First-principles data

NaHSO4 [P21/c] by GW (G0W0 from r2SCAN) => calculated band gap 9.81 eV
tetragonal Ce2PuO4Se [#123] by r2SCAN+U => hole mass (in the ab plane) 13 m_e, hole mass (along c) 3.2 m_e
monoclinic Hg(AsF6)F [#14] by r2SCAN+rVV10 => mean Bader charge (Hg) 1.43 e, mean Bader charge (As) 3.27 e, mean Bader charge (F) -0.67 e
tetragonal CaAgFeF6 [#102] by r2SCAN+U => electrons per atom (filled shells, Ag 4d) 9.9, band centre from the valence band top (filled shells, Ag 4d) -0.78 eV, electrons per atom (filled shells, Fe 3d) 5.5, band centre from the valence band top (filled shells, Fe 3d) -6.87 eV, electrons per atom (filled shells, F 2p) 5.7, band centre from the valence band top (filled shells, F 2p) -4.06 eV
Rb3NaBr4 [Cmmm] by r2SCAN+rVV10 => electron density of states mass 0.38 m_e, effective density of conduction states at 300 K 5.8e+18 per cm³, distance to the next conduction band 1.25 eV, hole mass 3.2 m_e, hole density of states mass 5.8 m_e, effective density of valence states at 300 K 3.5e+20 per cm³
Ba4Cr2US9 [P321] by r2SCAN+rVV10 => sizes of spin moments (with spin-orbit coupling, Cr) 2.64 μB, sizes of spin moments (with spin-orbit coupling, U) 1.72 μB
tetragonal Ce2CdN2Te2 [#137] by DFT (r2SCAN) => distance to the next valence band 0.00 eV
orthorhombic MgSe [#59] by hybrid DFT (HSE06) => calculated band gap 3.62 eV [expt.: MgSe (zinc blende, F-43m): band gap 4.05 eV (300 K)]
Y8CAs3Se4 [R-3m] by DFT (r2SCAN) => states at the Fermi level 0.32 per eV per atom
monoclinic Ti3PdZn6 [#11] by DFT (r2SCAN) => states at the Fermi level per eV per atom of its element (Ti 3d) 1.07, states at the Fermi level per eV per atom of its element (Pd 4d) 0.21, states at the Fermi level per eV per atom of its element (Zn 3d) 0.014
trigonal NiCrTeO6 [#163] by r2SCAN+U => formation energy -1.45 eV per atom
monoclinic BaGeTe3 [#12] by r2SCAN+rVV10 => mean Bader basin volume (Ba) 30.5 Å³, mean Bader basin volume (Ge) 19.9 Å³, mean Bader basin volume (Te) 43.4 Å³
orthorhombic HfGeTe4 [#36] by r2SCAN+rVV10 => electrons per atom (filled shells, Hf 5d) 3.0, electrons per atom (filled shells, Ge 4s) 1.6, band centre from the valence band top (filled shells, Ge 4s) -8.35 eV, electrons per atom (filled shells, Ge 4p) 2.4, electrons per atom (filled shells, Te 5s) 1.8, band centre from the valence band top (filled shells, Te 5s) -11.31 eV
monoclinic CsCdPO4 [#4] by DFT (r2SCAN) => elastic constant (C46) 2.3 GPa
orthorhombic Na(ClO2)F2 [#63] by DFT (r2SCAN) => nearest neighbours (Cl–O) 1.43 Å, nearest neighbours (Cl–F) 1.99 Å, nearest neighbours (Na–F) 2.26 Å
rhombohedral La2TeF4 [#166] by r2SCAN shifted to the HSE06 gap => refractive index at 589 nm (across c) 2.23, refractive index at 589 nm (along c) 2.28
orthorhombic MgRuPtSn [#47] by hybrid DFT (HSE06) => sizes of the largest moments within atomic spheres (Ru) 0.20 μB
rhombohedral RbBi(SO4)2 [#148] by DFT (r2SCAN) => volume 15.5 Å³ per atom
cubic Pd4In3Sn [#229], tin-119 Mössbauer spectra by DFT (r2SCAN) => isomer shift against CaSnO3 or SnO2 (Sn) 1.68 mm/s, quadrupole splitting (Sn) 0.00 mm/s
tetragonal NbPd15Sn4 [#123] by DFT (r2SCAN) => plasma frequency 1.90 eV, rms Fermi velocity 3.94 ×10⁵ m/s, resistivity times mean free path 56.2 ×10⁻¹⁶ Ω m², lowest plasma frequency 1.23 eV, highest plasma frequency 2.16 eV, resistivity times mean free path along best axis 43.1 ×10⁻¹⁶ Ω m²
monoclinic Na3MnCr2S6 [#12] by DFT (r2SCAN) => magnetisation 0.54 T
tetragonal Ba2Ag4InGe3 [#115] by DFT (r2SCAN) => mean Bader basin volume (Ba) 26.5 Å³, mean Bader basin volume (Ag) 22.8 Å³, mean Bader basin volume (In) 23.9 Å³, mean Bader basin volume (Ge) 23.7 Å³
monoclinic Sc4BBr3Cl2 [#12] by DFT (r2SCAN) => colour CIELAB (L*) 56, colour CIELAB (a*) 4, colour CIELAB (b*) 15, colour CIELAB (C*) 16
rhombohedral Ba2Pd5Zn12 [#166] by DFT (r2SCAN) => width of hyperbolic range 0.00 eV, mean interband ε2 from 800 to 2500 nm 51
cubic Gd4PdGa12 [#229] by DFT (r2SCAN) => largest spin moment within a sphere 7.11 μB, mean spin splitting in the top 1 eV of filled states 0.071 eV, mean spin splitting in the bottom 1 eV of empty states 0.080 eV, largest spin polarisation of a current 6 %, best other order less best altermagnet 2.0 meV per magnetic atom
monoclinic Ni3Co2Se8 [#12] by DFT (r2SCAN) => formation energy -0.33 eV per atom
hexagonal V2MoB6 [#191] by DFT (r2SCAN) => mean Bader charge (V) 1.31 e, mean Bader charge (Mo) 1.02 e, mean Bader charge (B) -0.60 e
tetragonal La3In4Si [#140] by DFT (r2SCAN) => permittivity at 633 nm (ε1) -0.05, permittivity at 633 nm (ε2) 16
tetragonal YAg4Al2 [#139] by DFT (r2SCAN) => quadrupole coupling size (Al) 1.90 MHz, highest NQR line (Al) 0.569 MHz
triclinic C12H16FeN6O2S2 [#2] by r2SCAN+rVV10 => field gradient Vzz (Fe) 5.79 ×10²¹ V/m², field gradient's asymmetry (Fe) 0.41, field gradient Vzz (O) -14.0 ×10²¹ V/m², field gradient's asymmetry (O) 0.53, quadrupole coupling size (O) 8.64 MHz, highest NQR line (O) 2.47 MHz
D03 LaMg3 by DFT (r2SCAN) => absorption of a small sphere in water (400 to 700 nm) 16 μm²/μm³, absorption of a small sphere in water (700 to 1350 nm) 5.0 μm²/μm³
monoclinic LuY5S6 [#12] by DFT (r2SCAN) => nearest neighbours (Lu–S) 2.70 Å, nearest neighbours (Y–S) 2.75 Å